[r2SCAN-L] Ca3Ir2B (C2/c), neutral Ca-on-Ir antisite, 24-atom cell: density of states N(E) averaged over approximately EF ± 0.4 eV = 0.501 states/eV per atom